Computed values

S migration by the interstitial mechanism in ZrN (Fm-3m) (at rest S takes a site of N and pushes that atom out) was studied in PBEsol on rescaled r2SCAN geometries (remark: not checked against measurements; the lowest interstitial has a host atom off its site, which may take a high barrier to reach; in the undisturbed crystal it would dissolve less, bind to vacancies much more strongly and perhaps move faster; the small cell strains the interstitial, raising its energy; the small cell strains the saddle, raising its energy; a lower path may have been missed), where its migration barrier for 3D diffusion without ZPE correction equals 3.30 eV and its ZPE-corrected 3D migration barrier (ZPE from r2SCAN) equals 3.29 eV. Within PBEsol on rescaled r2SCAN geometries, migration of the O interstitial in niobium diboride (NbB₂) (P6/mmm) (remark: not checked against measurements; the real crystal is probably full of vacancies, unlike this ideal one) is found to have a migration barrier for 3D diffusion without ZPE correction of 1.04 eV and a ZPE-corrected 3D migration barrier (ZPE from r2SCAN) of 1.00 eV. Within r²SCAN, Ar migration by the interstitial mechanism in Ta2N (P-31m) (remark: not checked against measurements; the lowest interstitial has a host atom off its site, which may take a high barrier to reach; in the undisturbed crystal it would dissolve less, bind to vacancies more strongly and perhaps move faster; the small cell strains the saddle, raising its energy) is found to have a migration barrier for 3D diffusion without ZPE correction of 1.37 eV and a 3D migration energy barrier E_m with zero-point correction of 1.37 eV. Migration of the F interstitial in tungsten silicide (WSi₂) (I4/mmm) was studied in r²SCAN (remark: not checked against measurements), where its migration barrier for 3D diffusion without ZPE correction equals 0.66 eV and its 3D migration energy barrier E_m with zero-point correction equals 0.65 eV. Migration of the Ar interstitial in titanium trialuminide (TiAl₃) (I4/mmm) (at rest Ar takes a site of Al and pushes that atom out) was studied in RPBE on rescaled r2SCAN geometries (remark: not checked against measurements; the lowest interstitial has a host atom off its site, which may take a high barrier to reach; in the undisturbed crystal it would dissolve less, bind to vacancies much more strongly and perhaps move faster; reaching this path from the most stable site may cost more), where its migration barrier for 3D diffusion without ZPE correction equals 1.74 eV and its ZPE-corrected 3D migration barrier (ZPE from r2SCAN) equals 1.75 eV. Migration of the H interstitial in Ta₅N₆ (P6₃/mcm) was studied in RPBE on rescaled r2SCAN geometries (remark: not checked against measurements; the real crystal is probably full of vacancies, unlike this ideal one), where its migration barrier for 3D diffusion without ZPE correction equals 2.56 eV and its ZPE-corrected 3D migration barrier (ZPE from r2SCAN) equals 2.51 eV. Migration of the He interstitial in molybdenum mononitride (MoN) (Pnma) was studied in r²SCAN (remark: not checked against measurements), where its migration barrier for 3D diffusion without ZPE correction equals 1.70 eV and its 3D migration energy barrier E_m with zero-point correction equals 1.67 eV. Migration of the P interstitial in titanium monosilicide (TiSi) (Pnma) was studied in PBEsol on rescaled r2SCAN geometries (remark: not checked against measurements), where its migration barrier for 3D diffusion without ZPE correction equals 2.25 eV and its ZPE-corrected 3D migration barrier (ZPE from r2SCAN) equals 2.24 eV. Within r2SCAN+rVV10 on rescaled r2SCAN geometries, migration of the I interstitial in titanium(IV) carbide (TiC) (Fm3̄m) (at rest I takes a site of C and pushes that atom out) (remark: not checked against measurements; the small cell strains the interstitial, raising its energy; the small cell strains the saddle, raising its energy; a lower path may have been missed) is found to have a migration barrier for 3D diffusion without ZPE correction of 5.91 eV and a ZPE-corrected 3D migration barrier (ZPE from r2SCAN) of 5.90 eV. Within PBEsol on rescaled r2SCAN geometries, He migration by the interstitial mechanism in Ni3Al (Pm-3m) (remark: not checked against measurements; run without spin, though r2SCAN would give the crystal moments) is found to have a migration barrier for 3D diffusion without ZPE correction of 0.75 eV and a ZPE-corrected 3D migration barrier (ZPE from r2SCAN) of 0.76 eV. Within r2SCAN+rVV10 on rescaled r2SCAN geometries, migration of the C interstitial in CoTi (Pm3̄m) (remark: not checked against measurements; run without spin, though r2SCAN and PBEsol would make the crystal ferromagnetic; the whole cell distorts at a saddle, so it may depend much on the cell's size; reaching this path from the most stable site may cost more) is found to have a migration barrier for 3D diffusion without ZPE correction of 1.26 eV and a ZPE-corrected 3D migration barrier (ZPE from r2SCAN) of 1.22 eV. Within r2SCAN+rVV10 on rescaled r2SCAN geometries, migration of the Ar interstitial in aluminium (Al) (Fm3̄m) (at rest Ar takes a site of Al and pushes that atom out) (remark: not checked against measurements; the small cell strains the interstitial, raising its energy; the small cell strains the saddle, raising its energy; reaching this path from the most stable site may cost more) is found to have a migration barrier for 3D diffusion without ZPE correction of 0.69 eV and a ZPE-corrected 3D migration barrier (ZPE from r2SCAN) of 0.67 eV. Migration of the F interstitial in zirconium(IV) carbide (ZrC) (Fm3̄m) (at rest F takes a site of C and pushes that atom out) was studied in r2SCAN+rVV10 on rescaled r2SCAN geometries (remark: not checked against measurements; reaching this path from the most stable site may cost more), where its migration barrier for 3D diffusion without ZPE correction equals 3.20 eV and its ZPE-corrected 3D migration barrier (ZPE from r2SCAN) equals 3.22 eV. Migration of the S interstitial in tantalum disilicide (TaSi₂) (P6₂22) (at rest S takes a site of Si and pushes that atom out) was studied in RPBE on rescaled r2SCAN geometries (remark: not checked against measurements; reaching this path from the most stable site may cost more), where its migration barrier for 3D diffusion without ZPE correction equals 0.63 eV and its ZPE-corrected 3D migration barrier (ZPE from r2SCAN) equals 0.61 eV. Within r2SCAN+rVV10 on rescaled r2SCAN geometries, migration of the S interstitial in rhodium aluminide (RhAl) (Pm3̄m) (remark: not checked against measurements; the small cell strains the interstitial, raising its energy; the small cell strains the saddle, raising its energy) is found to have a migration barrier for 3D diffusion without ZPE correction of 0.61 eV and a ZPE-corrected 3D migration barrier (ZPE from r2SCAN) of 0.59 eV.